[DFT (r2SCAN)] Hf2CoN (space group Cmcm) (remark: without LO-TO splitting): top optical phonon = 488 cm⁻¹
[PET-MAD-S 1.6 (machine-learned potential)] ScCu4Cd (space group F-43m), +2.4% biaxial strain parallel to (110) (remark: without LO-TO splitting): top optical phonon = 292 cm⁻¹